Simulation summary

Within DFT-r2SCAN, La$_6$Al$_2$Sn (space group Immm) is found to have an unscreened plasma frequency of 1.43 eV, a root-mean-square Fermi velocity of 1.75 ×10⁵ m/s, a ρ$_0$ × λ of 46.2 ×10⁻¹⁶ Ω m², a ħω_p,min of 1.20 eV, a largest principal plasma frequency of 1.60 eV and a ρλ along the most favorable axis of 38.8 ×10⁻¹⁶ Ω m².
MnPdTe$_3$ (space group Pm) was studied in r²SCAN+rVV10, where its unscreened plasma frequency equals 3.26 eV, its root-mean-square Fermi velocity equals 5.02 ×10⁵ m/s, its ρ$_0$ × λ equals 25.5 ×10⁻¹⁶ Ω m², its ħω_p,min equals 2.85 eV, its largest principal plasma frequency equals 3.73 eV and its ρλ along the most favorable axis equals 20.7 ×10⁻¹⁶ Ω m².
Y$_3$Rh$_7$P$_4$ (space group C2/m) was studied in DFT-r2SCAN, where its unscreened plasma frequency equals 2.75 eV, its root-mean-square Fermi velocity equals 2.72 ×10⁵ m/s, its ρ$_0$ × λ equals 19.2 ×10⁻¹⁶ Ω m², its ħω_p,min equals 2.48 eV, its largest principal plasma frequency equals 3.09 eV and its ρλ along the most favorable axis equals 15.7 ×10⁻¹⁶ Ω m².
Within DFT-r2SCAN, Sc$_6$CrSb$_2$ (space group P$\bar{6}$2m) is found to have an unscreened plasma frequency of 1.53 eV, a root-mean-square Fermi velocity of 2.87 ×10⁵ m/s, a ρ$_0$ × λ of 62.8 ×10⁻¹⁶ Ω m², a ħω_p,min of 1.16 eV, a largest principal plasma frequency of 2.08 eV and a ρλ along the most favorable axis of 35.1 ×10⁻¹⁶ Ω m².
Ti$_4$InC$_2$ (space group R$\bar{3}$m) was studied in DFT-r2SCAN, where its unscreened plasma frequency equals 3.50 eV, its root-mean-square Fermi velocity equals 3.82 ×10⁵ m/s, its ρ$_0$ × λ equals 17.2 ×10⁻¹⁶ Ω m², its ħω_p,min equals 2.33 eV, its largest principal plasma frequency equals 3.95 eV and its ρλ along the most favorable axis equals 13.6 ×10⁻¹⁶ Ω m².
Mg$_2$Ag$_2$Zn$_{15}$ (space group R$\bar{3}$m) was studied in DFT-r2SCAN, where its unscreened plasma frequency equals 5.64 eV, its root-mean-square Fermi velocity equals 8.51 ×10⁵ m/s, its ρ$_0$ × λ equals 14.3 ×10⁻¹⁶ Ω m², its ħω_p,min equals 5.54 eV, its largest principal plasma frequency equals 5.82 eV and its ρλ along the most favorable axis equals 13.6 ×10⁻¹⁶ Ω m².
Y$_3$Ir$_2$Cu (space group Pnma) was studied in DFT-r2SCAN, where its unscreened plasma frequency equals 2.28 eV, its root-mean-square Fermi velocity equals 2.93 ×10⁵ m/s, its ρ$_0$ × λ equals 30.1 ×10⁻¹⁶ Ω m², its ħω_p,min equals 1.61 eV, its largest principal plasma frequency equals 2.82 eV and its ρλ along the most favorable axis equals 19.1 ×10⁻¹⁶ Ω m².
ScZrFeCu (space group F$\bar{4}$3m) was studied in DFT-r2SCAN, where its unscreened plasma frequency equals 4.83 eV, its root-mean-square Fermi velocity equals 4.11 ×10⁵ m/s, its ρ$_0$ × λ equals 9.21 ×10⁻¹⁶ Ω m² and its degree of transport spin polarisation equals 26 %.
Within DFT-r2SCAN, LaNi$_2$AsN (space group Cmcm) is found to have an unscreened plasma frequency of 3.07 eV, a root-mean-square Fermi velocity of 2.70 ×10⁵ m/s, a ρ$_0$ × λ of 15.4 ×10⁻¹⁶ Ω m², a ħω_p,min of 2.57 eV, a largest principal plasma frequency of 3.33 eV and a ρλ along the most favorable axis of 13.0 ×10⁻¹⁶ Ω m².
Within DFT-r2SCAN, Ru2Pt (space group P-3m1) is found to have an unscreened plasma frequency of 8.14 eV, a root-mean-square Fermi velocity of 6.07 ×10⁵ m/s, a ρ$_0$ × λ of 4.72 ×10⁻¹⁶ Ω m², a ħω_p,min of 6.12 eV, a largest principal plasma frequency of 8.98 eV and a ρλ along the most favorable axis of 3.88 ×10⁻¹⁶ Ω m².
MnPdAs (space group Pnma) was studied in DFT-r2SCAN, where its unscreened plasma frequency equals 2.91 eV, its root-mean-square Fermi velocity equals 4.47 ×10⁵ m/s, its ρ$_0$ × λ equals 28.8 ×10⁻¹⁶ Ω m², its ħω_p,min equals 2.56 eV, its largest principal plasma frequency equals 3.26 eV and its ρλ along the most favorable axis equals 23.3 ×10⁻¹⁶ Ω m².
TiTaFeRu (space group F$\bar{4}$3m) was studied in DFT-r2SCAN, where its unscreened plasma frequency equals 3.97 eV, its root-mean-square Fermi velocity equals 4.49 ×10⁵ m/s and its ρ$_0$ × λ equals 14.4 ×10⁻¹⁶ Ω m².
Within DFT-r2SCAN, VPd$_5$Au$_2$ (space group I4/mmm) is found to have an unscreened plasma frequency of 3.24 eV, a root-mean-square Fermi velocity of 3.37 ×10⁵ m/s, a ρ$_0$ × λ of 17.5 ×10⁻¹⁶ Ω m², a ħω_p,min of 3.11 eV, a largest principal plasma frequency of 3.30 eV and a ρλ along the most favorable axis of 16.6 ×10⁻¹⁶ Ω m².
Sc3ZrNi (space group C2/m) was studied in DFT-r2SCAN, where its unscreened plasma frequency equals 2.49 eV, its root-mean-square Fermi velocity equals 2.14 ×10⁵ m/s, its ρ$_0$ × λ equals 18.3 ×10⁻¹⁶ Ω m², its ħω_p,min equals 1.93 eV, its largest principal plasma frequency equals 3.14 eV and its ρλ along the most favorable axis equals 12.2 ×10⁻¹⁶ Ω m².
3R-calcium digermanide (space group R$\bar{3}$m) was studied in DFT-r2SCAN, where its unscreened plasma frequency equals 1.87 eV, its root-mean-square Fermi velocity equals 4.57 ×10⁵ m/s, its ρ$_0$ × λ equals 74.3 ×10⁻¹⁶ Ω m², its ħω_p,min equals 1.62 eV, its largest principal plasma frequency equals 2.30 eV and its ρλ along the most favorable axis equals 58.6 ×10⁻¹⁶ Ω m².
Within DFT-r2SCAN, D019 WIr$_3$ is found to have an unscreened plasma frequency of 4.76 eV, a root-mean-square Fermi velocity of 4.95 ×10⁵ m/s, a ρ$_0$ × λ of 11.5 ×10⁻¹⁶ Ω m², a ħω_p,min of 4.63 eV, a largest principal plasma frequency of 4.83 eV and a ρλ along the most favorable axis of 11.3 ×10⁻¹⁶ Ω m².
Within DFT-r2SCAN, Ca2AuZn3Al4 (space group P-4m2) is found to have an unscreened plasma frequency of 5.94 eV, a root-mean-square Fermi velocity of 8.61 ×10⁵ m/s, a ρ$_0$ × λ of 12.3 ×10⁻¹⁶ Ω m², a ħω_p,min of 5.41 eV, a largest principal plasma frequency of 6.19 eV and a ρλ along the most favorable axis of 11.2 ×10⁻¹⁶ Ω m².
Within DFT-r2SCAN, Y$_2$Pt$_3$Sn$_5$ (space group Ibam) is found to have an unscreened plasma frequency of 2.87 eV, a root-mean-square Fermi velocity of 4.72 ×10⁵ m/s, a ρ$_0$ × λ of 30.1 ×10⁻¹⁶ Ω m², a ħω_p,min of 2.38 eV, a largest principal plasma frequency of 3.33 eV and a ρλ along the most favorable axis of 23.4 ×10⁻¹⁶ Ω m².
La$_2$CoCu (space group P4/mmm) was studied in DFT-r2SCAN, where its unscreened plasma frequency equals 3.70 eV, its root-mean-square Fermi velocity equals 4.03 ×10⁵ m/s, its ρ$_0$ × λ equals 15.9 ×10⁻¹⁶ Ω m², its ħω_p,min equals 3.54 eV, its largest principal plasma frequency equals 3.77 eV and its ρλ along the most favorable axis equals 14.8 ×10⁻¹⁶ Ω m².
Within DFT-r2SCAN, La$_4$Sn$_2$Bi (space group I$\bar{4}$2d) is found to have an unscreened plasma frequency of 1.43 eV, a root-mean-square Fermi velocity of 1.85 ×10⁵ m/s, a ρ$_0$ × λ of 49.0 ×10⁻¹⁶ Ω m², a ħω_p,min of 1.35 eV, a largest principal plasma frequency of 1.56 eV and a ρλ along the most favorable axis of 42.4 ×10⁻¹⁶ Ω m².
Pd5Pt5In2 (space group C2/m) was studied in DFT-r2SCAN, where its unscreened plasma frequency equals 4.38 eV, its root-mean-square Fermi velocity equals 3.62 ×10⁵ m/s, its ρ$_0$ × λ equals 10.6 ×10⁻¹⁶ Ω m², its ħω_p,min equals 3.72 eV, its largest principal plasma frequency equals 4.84 eV and its ρλ along the most favorable axis equals 8.46 ×10⁻¹⁶ Ω m².
Sr3Rh3Ga8 (space group Immm) was studied in DFT-r2SCAN, where its unscreened plasma frequency equals 3.04 eV, its root-mean-square Fermi velocity equals 3.63 ×10⁵ m/s, its ρ$_0$ × λ equals 21.7 ×10⁻¹⁶ Ω m², its ħω_p,min equals 2.68 eV, its largest principal plasma frequency equals 3.49 eV and its ρλ along the most favorable axis equals 15.6 ×10⁻¹⁶ Ω m².
La3GaGe (space group Pmmn) was studied in DFT-r2SCAN, where its unscreened plasma frequency equals 2.00 eV, its root-mean-square Fermi velocity equals 2.82 ×10⁵ m/s, its ρ$_0$ × λ equals 37.5 ×10⁻¹⁶ Ω m², its ħω_p,min equals 1.29 eV, its largest principal plasma frequency equals 2.40 eV and its ρλ along the most favorable axis equals 27.4 ×10⁻¹⁶ Ω m².
Within DFT-r2SCAN, CaPtAl$_9$ (space group P6$_3$/mmc) is found to have an unscreened plasma frequency of 4.25 eV, a root-mean-square Fermi velocity of 6.74 ×10⁵ m/s, a ρ$_0$ × λ of 19.5 ×10⁻¹⁶ Ω m², a ħω_p,min of 4.02 eV, a largest principal plasma frequency of 4.36 eV and a ρλ along the most favorable axis of 18.7 ×10⁻¹⁶ Ω m².
Ni$_3$Cu$_2$Zn$_2$ (space group C2/m) was studied in DFT-r2SCAN, where its unscreened plasma frequency equals 5.56 eV, its root-mean-square Fermi velocity equals 4.81 ×10⁵ m/s, its ρ$_0$ × λ equals 9.07 ×10⁻¹⁶ Ω m², its ħω_p,min equals 5.48 eV, its largest principal plasma frequency equals 5.61 eV and its ρλ along the most favorable axis equals 8.90 ×10⁻¹⁶ Ω m².
Within r²SCAN+U, Ni5Ti(PO4)6 (space group R3) is found to have an unscreened plasma frequency of 0.65 eV, a root-mean-square Fermi velocity of 1.04 ×10⁵ m/s, a ρ$_0$ × λ of 130 ×10⁻¹⁶ Ω m², a ħω_p,min of 0.65 eV, a largest principal plasma frequency of 0.66 eV and a ρλ along the most favorable axis of 124 ×10⁻¹⁶ Ω m².
Within DFT-r2SCAN, Zr$_2$Ru$_5$Si$_3$ (space group Cmc2$_1$) is found to have an unscreened plasma frequency of 1.76 eV, a root-mean-square Fermi velocity of 1.62 ×10⁵ m/s, a ρ$_0$ × λ of 29.4 ×10⁻¹⁶ Ω m², a ħω_p,min of 1.31 eV, a largest principal plasma frequency of 2.20 eV and a ρλ along the most favorable axis of 20.8 ×10⁻¹⁶ Ω m².
Within DFT-r2SCAN, ScNiRuZn (space group F-43m) is found to have an unscreened plasma frequency of 5.05 eV, a root-mean-square Fermi velocity of 4.65 ×10⁵ m/s and a ρ$_0$ × λ of 9.22 ×10⁻¹⁶ Ω m².
Within DFT-r2SCAN, SrCa8Mg4 (space group I4/mmm) is found to have an unscreened plasma frequency of 3.41 eV, a root-mean-square Fermi velocity of 4.36 ×10⁵ m/s, a ρ$_0$ × λ of 20.4 ×10⁻¹⁶ Ω m², a ħω_p,min of 2.82 eV, a largest principal plasma frequency of 4.36 eV and a ρλ along the most favorable axis of 14.2 ×10⁻¹⁶ Ω m².
Within DFT-r2SCAN, Mg$_2$NiCuGa$_4$ (space group Amm2) is found to have an unscreened plasma frequency of 5.67 eV, a root-mean-square Fermi velocity of 8.81 ×10⁵ m/s, a ρ$_0$ × λ of 14.3 ×10⁻¹⁶ Ω m², a ħω_p,min of 4.75 eV, a largest principal plasma frequency of 6.87 eV and a ρλ along the most favorable axis of 10.3 ×10⁻¹⁶ Ω m².
Within r²SCAN+rVV10, Ca6CuN (space group C2/m) is found to have an unscreened plasma frequency of 2.82 eV, a root-mean-square Fermi velocity of 3.84 ×10⁵ m/s, a ρ$_0$ × λ of 25.5 ×10⁻¹⁶ Ω m², a ħω_p,min of 2.63 eV, a largest principal plasma frequency of 2.99 eV and a ρλ along the most favorable axis of 22.4 ×10⁻¹⁶ Ω m².
Within DFT-r2SCAN, Ca$_2$Pd$_4$Sn$_3$Sb (space group P$\bar{4}$m2) is found to have an unscreened plasma frequency of 4.66 eV, a root-mean-square Fermi velocity of 6.68 ×10⁵ m/s, a ρ$_0$ × λ of 16.1 ×10⁻¹⁶ Ω m², a ħω_p,min of 2.68 eV, a largest principal plasma frequency of 5.39 eV and a ρλ along the most favorable axis of 11.9 ×10⁻¹⁶ Ω m².